Simulation summary

AcRb2CsF6 in C2/m; r²SCAN; electron effective mass at 15° from the normal to the ab plane: 0.58 m₀; effective mass of electrons in the plane perpendicular to that direction: 0.53 m₀
Na2BeGeO4 in P21/c; r2SCAN shifted to the HSE06 gap; principal refractive index at 589 nm (axis inclined 26° to c): 1.63; real part of the refractive index for E ∥ b at 589 nm: 1.64; refractive index at 589 nm in a direction 26° from the a axis: 1.65